Calculated properties

single Ti atom on S-deficient freestanding monolayer 1T-ZrS$_2$, one S atom removed from the top surface, initial adsorption site, atom arriving from below by r2SCAN+rVV10 (remark: this method missed its lab check) -> height above the sheet's mid-plane -2.03 Å
an isolated pair of neutral Ni and Hf atoms, lowest electronic state found, head-on collision, by centre-of-mass energy by scalar-relativistic MP2 (remark: not checked against measurements; lacks spin-orbit coupling, which matters here; far from CCSD(T), as second order isn't enough) -> distance of closest approach (at 30 eV) 1.253 Å
3C-SiC (F$\bar{4}$3m), Zr substituting for C, uncharged, Zr shifted off its lattice site, akin to an interstitial next to a vacancy, 1E20 defects per cm³ by r2SCAN + T-matrix and Boltzmann transport (remark: this method missed its lab check) -> mean phonon-defect scattering rate from the force-constant change alone (2 THz) 1.1 ns⁻¹, mean phonon-defect scattering rate from the force-constant change alone (3 THz) 24 ns⁻¹, mean phonon-defect scattering rate from the force-constant change alone (4 THz) 350 ns⁻¹, mean phonon-defect scattering rate from the force-constant change alone (6 THz) 77 ns⁻¹, mean phonon-defect scattering rate from the force-constant change alone (8 THz) 200 ns⁻¹, mean phonon-defect scattering rate from the force-constant change alone (12 THz) 150 ns⁻¹
single copper atom on the (100) face of palladium by PBEsol (remark: the same calculation in r2SCAN+rVV10 missed its lab check on barriers) -> hopping diffusion barrier in the easiest direction 0.770 eV, barrier for exchange with a surface atom 0.923 eV
(2×2)-O/Ru(0001) (0.25 ML, hcp hollow), surface Ru atom (bonded to 2 H and 9 Ru, and to Si of the adsorbate; 1.1 Å below the adsorbate-free surface's top heavy atom) beside reacted SiH3(NiPr2) (split into C6H14NSi (on O and Ru) and 3 × H (on Ru)), surface coverage 0.99 nm⁻² by r2SCAN ΔSCF on r2SCAN+rVV10 geometries (remark: its lab check passed, but had no case like this; other products may be lower) -> core-level Ru 3d5/2 binding energy (from the Fermi level, calibrated to one measured line) 279.72 eV, core-level Ru 3d5/2 binding-energy shift (relative to the substrate's own line) -0.28 eV, initial-state part of the Ru 3d5/2 shift (relative to the substrate's own line) -0.29 eV, final-state (screening) part of the Ru 3d5/2 shift (relative to the substrate's own line) 0.01 eV
subsurface H interstitial in Nb(110), H coverage of 1.6 atoms/nm², most favorable site at most 2.15 Å beneath the surface by rev-vdW-DF2 (remark: this method missed its lab check on pure metals) -> absorption energy (H taken from gaseous ½ H2, negative if exothermic) -0.22 eV, energy relative to H on the surface 0.69 eV
polar o-phase of ZrO$_2$ (Pca2_1) with Ge substituting 3.12% of the cations and 3.12% of the O sites left vacant without charge compensation, fully relaxed, single Zr$_{31}$GeO$_{62}$ SQS by r2SCAN+rVV10 -> volume per cation site 33.98 Å³, mean polar displacement of the anions from their fluorite sites 0.261 Å
amorphous multicomponent oxide with In, Ga and Zn cations in a mole ratio of 3:1:2, Ga atom (bonded to 5 O at 1.90 to 2.02 Å), pristine structure from quench run 2 by r²SCAN (remark: such values missed their lab check; a learned potential made the glass) -> quadrupole coupling C_Q of ⁷¹Ga 12.5 MHz, field-gradient asymmetry η 0.57
AlMe2Cl adsorbed on Pt(111), with a quarter layer of O in fcc hollows (2×2), molecular adsorbate, areal density 0.94 nm⁻² by rev-vdW-DF2 (remark: at best metastable, as a reacted form is lower in r2SCAN+rVV10) -> shortest bond from adsorbate Al to surface O 1.87 Å
a single Sb adatom at a close-packed step of Mo(110) by transition-state theory on RPBE with r2SCAN+rVV10's prefactor (remark: the same calculation in r2SCAN+rVV10 missed its lab check on barriers; the prefactor is assumed, and may be tenfold off) -> rate per path of descending the step by exchange (25 °C) 9.3e-05 s⁻¹, rate per path of descending the step by exchange (100 °C) 0.18 s⁻¹, rate per path of descending the step by exchange (250 °C) 960 s⁻¹, rate per path of descending the step by exchange (400 °C) 110000 s⁻¹
methyl-terminated amorphous SiO$_2$ with residual OH (2.8 Si-CH$_3$ and 1.4 OH per nm²), a model of SiOCH, reaction FC6H4NH2 → C6H5FN* + H* (by N-H scission, opening one of the surface's Si-O bonds), 1.45 nm² of surface per supercell by ωB97M-V//r2SCAN+rVV10 (remark: r2SCAN+rVV10 missed its lab check on barriers; one patch of a glass that a learned potential made; the slab may have a lower form) -> activation barrier (from the adsorbed state) 1.50 eV, transition-state energy (relative to the separated reactants) 0.50 eV
interstitial H near the interface of amorphous Al2O3 on β-Ga2O3(-201), 0.0 Å into the β-Ga2O3 from interface 2, bonded to 1 O at charge +1, bonded to 1 Ga at charge -1 by TASK (remark: one site in one model; a metastable level in HSE06; the H stays a proton, with its electrons on the stack's own atoms; its depth differs with its charge; the same calculation in HSE06 missed its lab check) -> transition level above valence band of β-Ga2O3 (0/-1) 1.88 eV
shorted FeCAP made of (001)-oriented Pca21 Hf$_{0.5}$Zr$_{0.5}$O$_2$ and Mo(110) electrodes, ordered-alloy slab of 8 cation planes, bcc Mo strained to fit the slab, abrupt single-domain approximation, polarization with respect to cubic fluorite, 1/2 H introduced per terminating cation at the upper interface by r2SCAN+rVV10 (remark: not checked against measurements; such voltages were far off in lab checks, mostly with the wrong sign) -> built-in voltage (top electron barrier minus bottom, at zero displacement field) 0.13 V
gaseous Mg(nPr)Cl by PBE0-D3(BJ) -> Mg-C distance (centre to ligand) 2.086 Å, Mg-Cl distance (centre to ligand) 2.196 Å, intrinsic atomic orbital charge on the central Mg 1.45 e, Bader charge on the central Mg 1.59 e
homogeneous gas reaction in which RhCl(CO)$_2$ oxidatively adds CH$_3$OH to afford RhH(CH$_3$O)Cl(CO)$_2$ by ωB97M-V//ωB97X-D3(BJ) (remark: this method missed its lab check on activation energies) -> activation enthalpy at 298 K (from separated reactants, singlet path) 74.8 kJ/mol
Cl abstraction from adsorbed cyclo[C(CH$_2$CH$_3$)(SiCl)CHCHCHCH] giving adsorbed cyclo[C(CH$_2$CH$_3$)(Si)CHCHCHCH] and adsorbed Cl on Ni-terminated δ-Ni$_2$Si(100) (b < a < c setting) by rev-vdW-DF2 (remark: not checked against measurements) -> reaction energy (each species adsorbed separately) -0.54 eV
gaseous Ti(NH2)2(NMe2), name: diamido(dimethylamido)titanium by binary-encounter-Bethe (BEB) theory on Hartree-Fock orbitals with an ωB97M-V threshold (remark: not checked against measurements; Hartree-Fock's electronic state may differ from DFT's) -> electron-impact ionization rate coefficient (Maxwellian electrons, kT = 2 eV) 9.6e-16 m³/s, electron-impact ionization rate coefficient (Maxwellian electrons, kT = 3 eV) 5.1e-15 m³/s, electron-impact ionization rate coefficient (Maxwellian electrons, kT = 5 eV) 2.6e-14 m³/s, electron-impact ionization rate coefficient (Maxwellian electrons, kT = 10 eV) 1.2e-13 m³/s
InGaZnO$_4$ in a low-density amorphous state at 5.53 g/cm³, O atom (bonded to 3 In and 1 Zn; 3.63 Å from the defect) at interstitial H (charge +1; as a hydroxyl; nearest metals Zn at 2.5 Å, In at 2.6 Å, In at 2.6 Å, In at 2.7 Å and Ga at 2.9 Å) by r²SCAN (remark: not checked against measurements; a learned potential made the glass; without the cell's charged background, about 0.2 eV higher per unit of positive charge; with the core hole its sign may differ) -> initial-state O 1s binding-energy shift (relative to its element's mean in the defect-free film) 0.06 eV, initial-state O 1s binding-energy shift (relative to the same atom without the defect) 0.02 eV
S in place of N at the 180° domain wall on (11-20) in wurtzite AlN, the armchair inversion boundary, charge +1, one defect per 107 Å² of wall, wall moving held flat by HSE06 on r2SCAN+rVV10 geometries (remark: not checked against measurements) -> barrier for the same area of wall without the defect 2.017 eV
MgAl$_2$ (I4$_1$/amd), r2SCAN-optimized geometry by r2SCAN + Boltzmann transport with a constant mean free path (remark: this method missed its lab check; the bands' parts of the mean Hall coefficient nearly cancel, so unequal scattering could change even its sign) -> apparent carrier density from the size of the mean Hall coefficient at 295 K 36.5 ×10²² cm⁻³, Hall mobility at 295 K per nm of mean free path 0.225 cm²/(V s)
aqueous [SnCl2(OH)2]²⁻, seesaw, singlet by ωB97M-V/SMD//B3LYP-D4 with no outer waters -> lowest Wiberg bond order from Sn to Cl 0.28, highest Wiberg bond order from Sn to Cl 0.45, Wiberg bond order from Sn to hydroxide 0.56
bare NiAl(110), C atom (bonded to 3 H and C; 3.7 Å above the adsorbate-free surface's top heavy atom) of intact adsorbed iPrOH, coverage 1.08 per nm² by PBEsol ΔSCF on r2SCAN+rVV10 geometries (remark: its lab check passed, but had no case like this; the hole is probably overscreened in this small cell) -> core-level C 1s binding energy (from the Fermi level, calibrated to one measured line) 285.45 eV
SiMe3(OH) adsorbed on β-Si3N4(0001) with 6.0 NH2 and 6.0 NH per nm², coverage 0.67 per nm², intact by r2SCAN+rVV10 -> shortest hydrogen bond (O-H···N, from the adsorbate's H to the acceptor) 1.70 Å, largest change in O-H bond length on adsorption 0.051 Å, largest change in Si-C bond length on adsorption 0.011 Å
Ag (Fm-3m), cleavage through a sheet of Ge on Ag sites in the (111) plane, 3.42 Ge per nm² or 1 per 4 primitive cells of the plane, neutral cell, cut between atomic planes 2.37 Å apart by RPBE on rescaled r2SCAN geometries (remark: the same calculation in r2SCAN missed its lab check) -> change in the relaxed work of separation per Ge atom (its segregation energy from the crystal to the new surface, negative if it embrittles) -0.21 eV, relative change in the relaxed work of separation (from the pure crystal's) -9.5 %
silicon (100) surface in the 2×1 reconstruction with one hydrogen atom at each end of every dimer, etch step (*Si)2(*SiH)SnF + HF(g) → (*Si)2SnF2 + *SiH2 (HF breaking the Sn-Si dimer bond; Sn in place of the reacting Si atom), simulation box with 1.18 nm² in-plane area by r2SCAN+rVV10 (remark: not checked against measurements) -> adsorption energy before reaction (negative if bound) -0.64 eV, reaction energy (from the separated reactants to the product) -0.58 eV
(110) generalized stacking fault at u = 0.5b (b = 1/2[1$\bar{1}$1]) in a bcc W$_{0.667}$Ti$_{0.333}$ random solid solution, no segregation by r²SCAN (remark: this method probably overstates the magnetism; rough) -> expansion normal to the fault 0.17 Å
amorphous HfO$_2$ with 6.7 OH groups/nm², N atom (bonded to 2 C and Zr; accepting an H bond from O) of intact adsorbed Zr(NMe2)4, surface coverage 0.84 nm⁻² by r2SCAN ΔSCF on r2SCAN+rVV10 geometries (remark: its lab check passed, but had no case like this; one small patch, and a learned potential made the glass; at best metastable, as a reacted form is lower; a bond of the surface opens) -> core-level N 1s binding energy (from the vacuum level of the adsorbate-free surface, calibrated to one measured line) 402.60 eV
gaseous SnCl4(NMe3), name: tetrachloro(trimethylamine)tin by ωB97M-V without VV10//ωB97X-D3(BJ) -> dipole moment 7.00 D
gas-phase dissociation nPrOH → C2H5 + CH2OH, parent molecule: 1-propanol by ωB97M-V//ωB97X-D3(BJ) (remark: not checked against measurements) -> bond dissociation energy at 0 K 3.61 eV
ZrO$_2$ with the monoclinic P21/c crystal structure, on a (101) polar-phase template at +2% epitaxial strain, each phase in its own minimum-energy orientation by r2SCAN+rVV10 -> effective coordination number of Zr 6.7, mean bond length of Zr 2.126 Å, effective coordination number of O 3.4, mean bond length of O 2.122 Å
aqueous [Ta(C$_3$H$_7$NO$_2$)(OH)$_5$] complex, octahedral, singlet, ligand bound by 1 carboxyl O, protonated at amine N; ligand, in any protonation state: β-alaninate by B3LYP-D4/C-PCM with no outer waters -> bond length from Ta to the ligand's carboxyl O 2.150 Å, shortest bond length from Ta to hydroxide 1.954 Å, longest bond length from Ta to hydroxide 2.049 Å
aqueous cleavage of the Si-O bond of Si(OH)2-O in the ring Si(OH)2O(SiH2O)3 (a cluster model of SiO2) by acid hydrolysis with H3O⁺, associative pathway, 3 additional explicit waters, etchant concentration 1 mol/L by ωB97M-V/SMD//B3LYP-D4 (remark: this method missed its lab check; probably too high, as the hydronium must stay beside the bond) -> gas-phase electronic part of the Gibbs energy barrier at 25 °C -23.9 kJ/mol, continuum solvation part of the Gibbs energy barrier at 25 °C 44.1 kJ/mol, zero-point part of the Gibbs energy barrier at 25 °C 4.7 kJ/mol, thermal enthalpy part of the Gibbs energy barrier at 25 °C -5.2 kJ/mol, entropic (-TΔS) part of the Gibbs energy barrier at 25 °C 69.1 kJ/mol